DFT results

At the GGA-PBE level, spinel MnO2 shows a net moment of 1.00 μB/atom. According to GGA-PBEsol, Al8BC5 (space group R-3m) has an energy of formation of -0.06 eV/atom.